Calculated properties

Calculations on tetragonal Al3GaPd4Y2 (P-4m2) with DFT-r2SCAN yield a DOS at the Fermi level of 0.60 per eV per atom.